Computed values

formula  case  functional  remark  result
Si(110), with one H on each top Si atom, after replacing 9.6 H per nm² by Cl  1.25 nm² cell  rev-vdW-DF2//r2SCAN+rVV10  r2SCAN+rVV10 missed its lab check on level shifts  ΔE_vac vs. the unmodified surface (referenced to the potential deep in the slab) 1.17 eV
an adlayer of atomic H on Si-terminated IrSi(011) (axes b < a < c)  1.57 nm² cell  rev-vdW-DF2  -  work function Φ at 0.6 nm⁻² 4.90 eV; layer-averaged Bader charge of the adsorbates at a surface density of 0.6 nm⁻² -0.07 e; work function Φ at 7.6 nm⁻² 5.07 eV; layer-averaged Bader charge of the adsorbates at a surface density of 7.6 nm⁻² -0.35 e; work function Φ at 10.2 nm⁻² 5.08 eV; layer-averaged Bader charge of the adsorbates at a surface density of 10.2 nm⁻² -0.35 e
HfO2/SiO2 on Si(110)  O atom (bonded to 2 Si at 1.62 Å with an angle of 126°; 2.5 Å from the defect's centre; 2.5 Å into the amorphous SiO2 from the Si/SiO2 interface at the channel's upper face) at an O vacancy (charge 0; 2.5 Å into the amorphous SiO2 from the Si/SiO2 interface at the channel's upper face) in a stack  PBEsol ΔSCF on HSE06 geometries  atoms' shifts narrowly missed their lab check; one small model of the interface  O 1s core-level shift relative to the mean binding energy inside the defect-free amorphous SiO2 on the channel's upper face -0.23 eV; initial-state part of the O 1s shift (relative to the mean line inside the amorphous SiO2 on the channel's upper face without the defect) -0.12 eV; final-state (screening) part of the O 1s shift (relative to the mean line inside the amorphous SiO2 on the channel's upper face without the defect) -0.11 eV
lanthanum-doped wurtzite Al0.75Sc0.25N (8.33% of cation sites)  film orientation (0001), +1% biaxial strain, Al32Sc12La4N48 simulation cell, one quasi-random structure  r2SCAN+rVV10  -  mean BEC of Al perpendicular to c 2.64 e; average Born effective charge of Al, ∥ c 2.76 e; mean BEC of La perpendicular to c 3.80 e; average Born effective charge of La, ∥ c 3.81 e; mean BEC of Sc perpendicular to c 3.05 e; average Born effective charge of Sc, ∥ c 3.36 e
an isolated pair of neutral Te and Pt atoms  lowest electronic state found, spin-unrestricted  scalar-relativistic ωB97M-V  unlike r2SCAN's  net unpaired electron count at an internuclear distance of 0.4 Å 0.00; net unpaired electron count at an internuclear distance of 1.2 Å 0.00
Ni in place of one Si atom 0.5 Å below the Si-terminated tetragonal MoSi2(112) surface  -  RPBE on rescaled rev-vdW-DF2 geometries  the same calculation in rev-vdW-DF2 missed its lab check on pure metals; metastable, as a structure with a displaced host atom lies lower  substitutional defect formation energy E_f (μ_Ni from ferromagnetic bulk Ni, μ_Si from bulk Si) 0.16 eV; segregation energy E_seg with respect to the same type of site at a depth of 4.4 Å (negative if this site is favoured) -1.55 eV
gaseous RhF(CO)3⁻  doublet, anion of: tricarbonylfluororhodium  ωB97X-D3(BJ)  -  Hirshfeld charge of the rhodium atom 0.11 e; Hirshfeld charge of the fluorine atom -0.50 e; minimum Hirshfeld charge on a single CO ligand -0.25 e; highest Hirshfeld charge on any carbonyl ligand -0.18 e; spin population (Hirshfeld) of the rhodium atom 0.39; spin population (Hirshfeld) of the fluorine atom 0.06
Ta-doped InGaZnO4 (R3m, 25% of In sites substituted, 3.1×10²¹ cm⁻³)  host crystal with unmixed Ga and Zn layers at its undoped r2SCAN lattice constants, regularly spaced neutral dopants, without spin-orbit effects  HSE06 on r2SCAN geometries  not checked against measurements; the Fermi level is uncertain  electron Fermi energy referenced to the conduction band edge 2.024 eV
one Ag atom on free-standing graphene with a divacancy whose 4 rim atoms are replaced by O  -  HSE06+rVV10 on r2SCAN+rVV10 geometries  the same calculation in r2SCAN+rVV10 missed its lab check  E_b at the lowest-energy site, relative to the free atom (positive = bound) 0.16 eV; saddle-point energy for passing through, measured from the free-atom limit 1.90 eV; energy of the lowest-energy site referenced to the adatom on the pristine sheet 0.02 eV; saddle-point energy for permeation through the sheet, relative to an adatom on the pristine sheet 2.07 eV
interstitial H in amorphous In-Ga-Zn oxide (In:Ga:Zn = 4:2:3)  charge -1, with H bonded to In at 1.82 Å, In at 2.03 Å, Ga at 2.15 Å, and 2.24 Å from the nearest O  r²SCAN  a learned potential made the glass; this method's wavenumbers just missed their lab check  wavenumber of the stiffest harmonic H mode 1541 1/cm; net charge on H by Bader partitioning -0.47 e
fcc-Ir(111)/melt-quenched-W2N/fcc-Ir(111) stack with a barrier of about 10 Å  energy minimum of 3 small configurations, bottom-up stacking, close-packed rows parallel, lead orientations aligned  PBEsol + Landauer transport  the same calculation in r2SCAN missed its lab check on sharp joins of pure metals; a learned potential made the glass  Sharvin-corrected specific resistance 3.14 fΩ m²; mean reflection coefficient for electrons 85.8 %; specific Landauer conductance (per unit area) 0.2730 ×10¹⁵ S/m²
alpha-alumina  point defect S_O, net spin moment: 1 μB for charge +3, 0 μB for charge +2, metastable defect configuration for charge +3  DD-r2SCAN  one charge is never the lowest (negative U); such values missed their lab check  E(q = +3, R_eq of q = +2) − E(q = +3, R_eq of q = +3) 1.50 eV; S_HR in charge state +3, from the geometry of charge state +2 32; ħΩ (charge +3, +3/+2 configuration coordinate) 39 meV; E(q = +2, R_eq of q = +3) − E(q = +2, R_eq of q = +2) 2.11 eV; S_HR in charge state +2, from the geometry of charge state +3 42; ħΩ (charge +2, +3/+2 configuration coordinate) 45 meV
peroxy linkage formed by self-trapped holes (charge state +2) in an amorphous oxide of In and Ga in the atomic ratio 1:2  localized within a few Å of an O site at the valence band maximum, originally coordinated by three Ga at 1.85, 1.89 and 1.92 Å  HSE06  a learned potential made the glass; not checked against measurements, and a related check on crystals missed; a single hole may be bound too weakly; one site in one model  U_eff -0.87 eV
an N dangling bond (backed by three Ga) near the interface of Si3N4 on the polar faces of Al0.25Ga0.75N  0.9 Å into the Al0.25Ga0.75N from interface 2, the N face, (000-1), of Al0.25Ga0.75N against Si3N4, total charge 0, reaction: N-H + H′2 → N-H′ + HH′  RPBE  one path at one site in one model; an end point may not be fully relaxed; more than one step, with one saddle converged; the path dips below its end; not checked against measurements  back-reaction barrier, E_b,rev 0.82 eV
addition MoOCl4(g) + NH3(g) → Mo(NH2)(OH)Cl4(g)  -  ωB97X-D3(BJ)  -  S(products) − S(reactants) at 298 K and 1 bar -138.6 J/(mol K); zero-point energy correction to the reaction enthalpy 8.4 kJ/mol
substitutional N on the O site in the TaN(001)/m-HfO2(001)/TaN(001) metal–insulator–metal stack  distance to the outermost electrode plane 2.1 Å, interface 1, neighbours: 2 Hf, 1 Ta, sheet density 7.5×10¹³ cm⁻²  HSE06  one site in one model  number of electrons transferred from the defect to the electrode (Bader) 0.40; q_B(N), the net Bader charge -1.78 e
amorphous In-Ga-Zn oxide (In:Ga:Zn = 2:1:2)  In atom (bonded to 6 O; 3.47 Å from the defect) at interstitial H (charge -1; as H on metal; nearest metals Zn at 1.7 Å, Zn at 1.7 Å, In at 2.7 Å, In at 3.2 Å and Zn at 3.4 Å)  HSE06 on r2SCAN geometries  such values missed their lab check, which had only other elements; a learned potential made the glass; usually not the lowest form at this charge  ¹¹⁵In NMR quadrupolar coupling parameter C_Q -243 MHz
the reaction cyclo[CH2CH2CH2CH2CH2]* → cyclo[CH2CH2CH2CH2CH]* + H* on Si-terminated Mo3Si(110)  -  RPBE//rev-vdW-DF2  the barrier may be too low, as DFT didn't follow the whole path; the reactant is unbound in this method, so this means little  reaction barrier measured from the adsorbed reactant 1.29 eV
interstitial N in the Ir(111) subsurface  5.2 N/nm² adlayer (3 per cell), weakest-bound atom placed in its most stable position 2.15 to 4.3 Å beneath the surface, all others adsorbed  RPBE on rescaled rev-vdW-DF2 geometries  the same calculation in rev-vdW-DF2 missed its lab check on pure metals; reference state: metastable, as a structure with two adatoms bonded lies lower  ΔE relative to on-surface N 2.73 eV
amorphous In-Ga-Zn oxide (In:Ga:Zn = 1:3:6)  Zn atom (bonded to 4 O; 3.75 Å from the defect) at an O vacancy holding two H (charge +2; as one H on metal and a hydroxyl; the missing O was bonded to 1 Ga and 3 Zn; nearest metals Ga at 1.7 Å, Zn at 2.0 Å, Zn at 2.1 Å, Zn at 2.4 Å and Ga at 3.3 Å)  LAK on r2SCAN geometries  such values missed their lab check; a learned potential made the glass; includes a lasting rearrangement of the glass  ⁶⁷Zn NMR quadrupolar coupling parameter C_Q 26.1 MHz
m-hafnium oxide  S_O-H_i associate, charge state -1, 3-fold coordinated O site, C1 symmetry  r²SCAN  -  shortest H–Hf bond length at the defect 1.913 angstrom; total magnetic moment (spin contribution) 0 Bohr magnetons
oxygen vacancy with incorporated nitrogen near the interface between amorphous Al2O3 and the amorphous InGa3Zn2O8 beneath it  4.9 Å deep in a-InGa3Zn2O8, measured from interface 1  HSE06  one site in one model; includes a wider rearrangement of the stack; this method missed its lab check  defect level (+3/+2) above E_V of a-InGa3Zn2O8 1.35 eV
amorphous Ta2O5 with 4.7 OH per nm²  MoO2Cl2 adsorbed on a full inhibitor layer of butylphosphonic acid (bound by BuPO3H2 + OH* → PC4H10O3* + H2O; 4.7 per nm²), less one molecule per cell,, 1.27 nm² cell  optB88-vdW//r2SCAN+rVV10  not checked against measurements; one patch of a glass that a learned potential made; the reference layer relaxed to a lower form; the slab has a lower form  molecular adsorption energy, E(surface + molecule) − E(surface) − E(molecule) -1.25 eV
MoOF on N/Mo(110) at an N precoverage of 7.1 atoms/nm²  surface cell area 1.12 nm²  rev-vdW-DF2  the layer rearranges into a higher form than its reference, and a lower one may exist  shortest Mo(adsorbate)–Mo(surface) bond length 2.53 angstrom; shortest O–Mo bond length between adsorbate and surface 2.06 angstrom; molybdenum–fluorine bond length in the adsorbate 1.88 angstrom; molybdenum–oxygen bond length in the adsorbate 2.25 angstrom